Simulation summary

## Hf$_{2}$ZrScNb$_{4}$ [Cmm2], ordered, space group Cmm2, 67% unlike pairs
r2SCAN results
E$_{f}$: 0.11 eV atom⁻¹

## NbWSe4 [Cm], on the lattice of NbWS4
LDA results
mean density of states in a window of roughly ±0.2 eV centred on E$_{F}$: 0.488 states/eV per atom

## FePd$_{6}$Ni [P4/mmm]
PBEsol+SOC results
net magnetic moment μ: 0.70 Bohr magnetons per atom

## Nb$_{3}$VC$_{3}$ [R3m]
MS2 results
mean density of states in a window of roughly ±0.2 eV centred on E$_{F}$: 0.467 states/eV per atom

## ordered Hg$_{0.5}$Zn$_{0.5}$S$_{0.5}$Se$_{0.5}$ [R3m]
LDA results
lowest zone-center optical phonon frequency (negative if imaginary): 36.23 cm-1

## YAuO$_{2}$ [P6$_{3}$/mmc], +3% strain applied along the [11$\bar{2}$0] axis
PET-OMAD-S+D3(BJ) (machine-learned potential) results
mean atomic volume: 16.0 Å^3/atom

## In2Al4As5Sb [P3m1]
r2SCAN results
calculated E$_{gap}$: 0.81 eV

## V$_{4}$Co$_{4}$Zn$_{3}$Cu [I4mm]
PBEsol results
mean atomic volume: 11.8 Å^3/atom

## Mn$_{3}$CoFe$_{6}$Ni$_{6}$ [I4mm]
HSE06 results
net magnetic moment μ: 2.21 Bohr magnetons per atom

## Ti$_{2}$N$_{2}$O [Cmc2$_{1}$]
PBEsol results
electron effective mass: 0.93 m₀

## Mg$_{2}$CoSn [P6$_{3}$/mmc], +1% (0001) biaxial strain, out-of-plane dimension fixed
HSE06 results
mean density of states in a window of roughly ±0.2 eV centred on E$_{F}$: 0.350 states/eV per atom

## LiSr$_{2}$AgP$_{2}$ [P$\bar{6}$m2]
LC-ωPBE results
calculated E$_{gap}$: 5.60 eV